Within DD-PBE0 on HSE06 geometries, interstitial C in diamond cubic Si (charge -1, spin 1/2, about Cs symmetry, nucleus: Si with 4 Si at 2.33 to 2.36 Å, 5.49 Å from the atom with the most spin, mean of 2 alike) is found to have a Voronoi spin population of the atom of 0.009 electrons.